At the r²SCAN+rVV10 level, NbNBr (P21/m) (no spin) shows a formation energy of -1.18 eV/atom. At the PBE level, As₂Ir₂Th (P4/nmm) shows a formation energy of -0.76 eV/atom.